TlAuI2Br6 (space group P-1, No. 2); r2SCAN+rVV10; n(Tl 6s) per atom summed over filled states 2.0; occupied Tl 6s band center relative to the valence band maximum -3.52 eV; n(Tl 6p) per atom summed over filled states 0.8; n(Au 5d) per atom summed over filled states 9.2; occupied Au 5d band center relative to the valence band maximum -4.25 eV; n(I 5p) per atom summed over filled states 4.8